Simulation summary

crystal & space group & system & method & remark & γ_surf [J m⁻²] \\
\hline
NaC₆H₃O₄N₂·2H₂O & P1̄ & (122) surface & r²SCAN & - & 0.23 \\
alpha-As₄S₄ & - & (102̄) surface & r2SCAN+rVV10 & - & 0.19 \\
MnAu & P4/mmm & (211) surface & r²SCAN & - & 1.32 \\
Hg2CdS3 & Cc & (13-3) surface & r2SCAN+rVV10 & - & 0.44 \\
Co₇Zn & P6̄m2 & (101̄0) surface & r²SCAN & - & 2.03 \\
Sc₃Co₈Sn & R3m & (101̄1) surface & r²SCAN & - & 1.95 \\
Al₄SiC₄ & Pnma & (102) surface & r2SCAN+rVV10 & - & 2.24 \\
HfTi₂MnCo₈ & R3m & (101̄7) surface & r²SCAN & - & 2.58 \\
Na₁₃Pb₂ & P1̄ & (012) surface & r²SCAN & - & 0.27 \\
pyrite-type PtBi₂ & - & (210) surface & r²SCAN & - & 0.69 \\
TlBiP₂S₆ & P2₁ & (101) surface & r2SCAN+rVV10 & - & 0.27 \\
Y₂ZrN₃ & P3̄m1 & (101̄2) surface & r²SCAN & - & 1.27 \\
Fe₃Co & P4/mmm & (310) surface & r²SCAN & - & 2.78 \\
A15 Mo₃Sn & Pm3̄n & (211) surface & r²SCAN & - & 2.32 \\
LiAgAl2Se4 & I-4 & (100) surface & r²SCAN & - & 0.61 \\
La₃Au₃Bi₄ & I4̄3d & (211) surface & r²SCAN & - & 0.83 \\
CdIn4Sb4S & Imm2 & (010) surface & r²SCAN & - & 0.37 \\
La3Ni4Ga4 & I-43m & (110) surface & r²SCAN & - & 1.24 \\
ErIrIn & P-62m & (11-21) surface & r²SCAN & - & 1.23 \\
brownmillerite-type Sr₂In₂O₅ & - & (211) surface & r²SCAN & - & 1.21 \\
Y₃GeN₂ & P6₃/mmc & (101̄0) surface & r2SCAN+rVV10 & - & 1.33 \\
LiAgI₂ & P3m1 & (101̄0) surface & r²SCAN & - & 0.13 \\
HgTi3N2 & P63/mmc & (10-10) surface & r²SCAN & - & 1.71 \\
Ni5Al3 & Cmmm & (221) surface, no spin & r²SCAN & - & 1.95 \\
Ca₄ZnO₅ & R3̄m & (101̄7) surface & r²SCAN & - & 0.84 \\
Rh₇Pt₂ & P3̄1m & (101̄0) surface & r²SCAN & - & 2.53 \\
SrCa2(CO3)3 & P31c & (10-15) surface & r²SCAN & may be polar & 0.73 \\
C₂₀H₄B₂F₁₀ & P1̄ & (112̄) surface & r2SCAN+rVV10 & - & 0.12 \\
MnPd₄ & I4/m & (001) surface & r²SCAN & - & 1.71 \\
ilmenite-type NaNbO₃ & - & (0001) surface & r²SCAN & - & 0.45 \\
Nowotny–Juza LiZnP & - & (211) surface & r²SCAN & - & 0.89 \\
Ti₂MnRh & Fm3̄m & (221) surface, spin-unpolarized & r²SCAN & - & 2.95 \\